| Crystal | System | Method | Remark | Result |
|---|---|---|---|---|
| pristine tungsten (100) surface | one impact of a neutral 8 eV He atom, incident along the normal, on a line that passes 0.70 Å from W at the top and 1.57 Å from W 1.5 Å below the top, slab at 0 K, depths below the host's highest atom, negative above it | r²SCAN molecular dynamics | one trajectory, not a mean | substrate kinetic energy Ek at 96.1 fs 0.13 eV |
| graphite (0001) substrate | one impact of a neutral 14 eV Ar atom, incident at 60° from the normal, on a line that passes 1.80 Å from C at the top and 0.95 Å from C at the top, slab at 0 K, depths below the host's highest atom, negative above it | r²SCAN molecular dynamics | one trajectory, not a mean | substrate kinetic energy Ek at 1.3 fs 0.00 eV; substrate kinetic energy Ek at 9.2 fs 0.00 eV; substrate kinetic energy Ek at 17.1 fs 0.01 eV; substrate kinetic energy Ek at 25.1 fs 0.04 eV; substrate kinetic energy Ek at 33.4 fs 0.23 eV; substrate kinetic energy Ek at 42 fs 0.60 eV |
| bare Pt(111) | one impact of a neutral 4 eV Xe atom, incident at 45° from the normal, on a line that passes 0.94 Å from Pt at the top and 1.90 Å from Pt at the top, slab at 0 K, depths below the host's highest atom, negative above it | r²SCAN molecular dynamics | the total energy wasn't well conserved; one trajectory, not a mean | substrate kinetic energy Ek at 461.1 fs 0.40 eV |
| F-Si(100)(2×1) with one Si-F bond on each dimer atom | one impact of a neutral 15 eV Ar atom, incident along the normal, on a line that passes 1.31 Å from Si 2.5 Å below the top and 0.63 Å from Si 3.9 Å below the top, slab at 0 K, depths below the host's highest atom, negative above it | r²SCAN molecular dynamics | one trajectory, not a mean | substrate kinetic energy Ek at 265.6 fs 4.06 eV; substrate kinetic energy Ek at 307.6 fs 5.26 eV |
| uncovered (-111) face of HfO2 in the monoclinic phase | one impact of a neutral 50 eV Ar atom, incident along the normal, on a line that passes 0.83 Å from O 1.0 Å below the top and 1.46 Å from Hf 1.5 Å below the top, slab at 0 K, depths below the host's highest atom, negative above it | r²SCAN molecular dynamics | one trajectory, not a mean | substrate kinetic energy Ek at 380.4 fs 13.15 eV; substrate kinetic energy Ek at 420.8 fs 12.72 eV |
| pristine molybdenum (110) surface | one impact of a neutral 25 eV Cl atom, incident along the normal, on a line that passes 0.87 Å from Mo at the top and 0.84 Å from Mo 2.1 Å below the top, slab at 0 K, depths below the host's highest atom, negative above it | r²SCAN molecular dynamics | one trajectory, not a mean | substrate kinetic energy Ek at 32.2 fs 11.20 eV; substrate kinetic energy Ek at 42.2 fs 11.78 eV; substrate kinetic energy Ek at 51 fs 11.14 eV; substrate kinetic energy Ek at 59.6 fs 10.52 eV; substrate kinetic energy Ek at 68.5 fs 8.41 eV; substrate kinetic energy Ek at 113.3 fs 4.36 eV |
| pristine copper (111) surface | one impact of a neutral 25 eV H atom, incident along the normal, aimed at a point 0.1 Å from the highest Cu atom, on a line that passes 0.10 Å from Cu at the top and 1.36 Å from Cu 2.1 Å below the top, slab at 0 K, depths below the host's highest atom, negative above it | r²SCAN molecular dynamics | the pseudopotentials make the closest collision's repulsion too high; one trajectory, not a mean; leaves out the loss to the electrons, which may be larger | substrate kinetic energy Ek at 0.1 fs 0.00 eV; substrate kinetic energy Ek at 1 fs 0.00 eV; substrate kinetic energy Ek at 1.9 fs 0.00 eV; substrate kinetic energy Ek at 2.8 fs 0.00 eV; substrate kinetic energy Ek at 3.4 fs 0.34 eV; substrate kinetic energy Ek at 4.4 fs 1.46 eV |
| 1L-MoS2 | one impact of a neutral 15 eV Ar atom, incident along the normal, aimed at a point 0.1 Å from the middle of the widest gap between the top atoms, on a line that passes 1.73 Å from S at the top and 1.87 Å from S at the top, slab at 0 K, depths below the host's highest atom, negative above it | r²SCAN molecular dynamics | one trajectory, not a mean | substrate kinetic energy Ek at 1.3 fs 0.00 eV; substrate kinetic energy Ek at 8.9 fs 0.00 eV; substrate kinetic energy Ek at 16.7 fs 0.02 eV; substrate kinetic energy Ek at 25 fs 0.29 eV; substrate kinetic energy Ek at 33.2 fs 1.57 eV; substrate kinetic energy Ek at 39 fs 2.69 eV |